First-principles data

* AsFeO2S (Pmm2): rev-vdW-DF2 calculated density 4.529 g cm⁻³, average nearest-neighbor distance 1.983 Å, unit-cell edge length a 3.413 Å, lattice parameter b 4.221 Å, unit-cell parameter c 4.957 Å, mean distance between the arsenic site and the 8 closest atoms 2.648 Å
* trigonal ordered In0.5Al0.5P0.5Sb0.5 (P3m1): DFT (PBEsol) calculated density 4.493 g cm⁻³, average nearest-neighbor distance 2.492 Å, unit-cell edge length a 4.247 Å, unit-cell parameter c 6.968 Å, mean distance between the phosphorus site and the 4 closest atoms 2.532 Å
* rhombohedral K4SnP2 (R-3m): DFT (PBEsol) calculated density 2.233 g cm⁻³, average nearest-neighbor distance 2.962 Å, unit-cell edge length a 5.647 Å, unit-cell parameter c 27.23 Å, mean distance between the tin site and the 2 closest atoms 2.489 Å
* tetragonal LaLuAl2O6 (P4/nbm): DFT (PBEsol) calculated density 7.457 g cm⁻³, average nearest-neighbor distance 1.973 Å, unit-cell edge length a 5.249 Å, unit-cell parameter c 7.498 Å, mean distance between the lutetium site and the 12 closest atoms 2.606 Å